[HSE] substitutional In on the Si sublattice with added H, close to the interface of SiO₂ on Si(001) (model 3), 3.4 Å into the Si from interface 1 (remark: one site in one model; the passivant doesn't stay bonded at the defect; its rebonding leaves an atom further out short of a bond; its depth differs with its charge; this method missed its lab check): isotropic Si-29 hyperfine coupling of the atom with the most spin (charge state -1) = -235.7 MHz